Simulation summary

clean (10$\bar{1}$0) facet of AlN, ordered monolayer of the thiol C11H25NS (R-SH → RS* + H*, R = 11-aminoundecyl, H* on a surface anion), Γ = 2.59 molecules nm⁻², 2/cell / rev-vdW-DF2 / number of gauche bonds in the tails 0 per cell / mean number of bonds to the surface 2 per molecule / mean bond length from the molecule's S to the surface's Al 2.49 Å
bare CoSi2(111), ending in a Si-Co-Si trilayer, ordered monolayer of the amine C12H27N (R-NH2 → RNH2*, R = dodecyl), Γ = 5.47 molecules nm⁻², 2/cell / rev-vdW-DF2 (remark: not every molecule is bonded to the surface) / number of gauche bonds in the tails 0 per cell / mean number of bonds to the surface 0.5 per molecule / bond length from the molecule's N to the surface's Si 1.97 Å
clean (10$\bar{1}$0) facet of GaN, ordered monolayer of the phosphonic acid C11H26NO3P (R-PO(OH)2 → RPO3H* + H*, R = 11-aminoundecyl, H* on a surface anion), Γ = 2.43 molecules nm⁻², 2/cell / rev-vdW-DF2 (remark: protons moved, so the layer isn't quite the equation's product) / number of gauche bonds in the tails 0 per cell / mean number of bonds to the surface 2 per molecule / mean bond length from the molecule's O to the surface's Ga 1.85 Å
pristine (111) facet of Au, ordered monolayer of the phosphonic acid C11H25O4P (R-PO(OH)2 → RPO3H* + ½ H2, R = 11-hydroxyundecyl), Γ = 4.58 molecules nm⁻², 1/cell / rev-vdW-DF2 (remark: without the herringbone reconstruction) / number of gauche bonds in the tails 0 per cell / mean number of bonds to the surface 2 per molecule / mean bond length from the molecule's O to the surface's Au 2.27 Å
rutile GeO$_2$, clean (110) surface, ordered monolayer of the alcohol C18H38O (R-OH → RO* + H*, R = octadecyl, H* on a surface anion), Γ = 4.2 molecules nm⁻², 3/cell / rev-vdW-DF2 (remark: sensitive to the slab's thickness; protons moved, so the layer isn't quite the equation's product) / number of gauche bonds in the tails 0 per cell / mean number of bonds to the surface 1 per molecule / mean bond length from the molecule's O to the surface's Ge 1.97 Å
pristine (0001) facet of Ru, ordered monolayer of the alkyne C12H5F17 (R-C≡CH → RCC* + ½ H2, R = 1H,1H,2H,2H-perfluorodecyl), Γ = 3.17 molecules nm⁻², 2/cell / rev-vdW-DF2 / number of gauche bonds in the tails 0 per cell / mean number of bonds to the surface 6 per molecule / mean bond length from the molecule's C to the surface's Ru 2.16 Å
rutile TiO$_2$, clean (110) surface, ordered monolayer of the alcohol C4H10O (R-OH → RO* + H*, R = butyl, H* on a surface anion), Γ = 3.49 molecules nm⁻², 2/cell / rev-vdW-DF2 (remark: sensitive to the slab's thickness; protons moved, so the layer isn't quite the equation's product) / number of gauche bonds in the tails 0 per cell / mean number of bonds to the surface 1 per molecule / mean bond length from the molecule's O to the surface's Ti 2.07 Å
uncoated hexagonal La$_2$O$_3$ (0001), ordered monolayer of the thiol C8H18S (R-SH → RS* + H*, R = octyl, H* on a surface anion), Γ = 4.99 molecules nm⁻², 2/cell / rev-vdW-DF2 (remark: includes a rearrangement of the surface) / number of gauche bonds in the tails 0 per cell / mean number of bonds to the surface 3 per molecule / mean bond length from the molecule's S to the surface's La 3.08 Å
clean (110) facet of RuO$_2$, ordered monolayer of the thiol C12H26S (R-SH → RS* + H*, R = dodecyl, H* on a surface anion), Γ = 5.1 molecules nm⁻², 2/cell / rev-vdW-DF2 (remark: r2SCAN+rVV10's magnetism here may be an artefact; a packing that reacted further is lower, so the layer may not last; without spin, though the layer may be magnetic) / number of gauche bonds in the tails 0 per cell / mean number of bonds to the surface 1 per molecule / mean bond length from the molecule's S to the surface's Ru 2.32 Å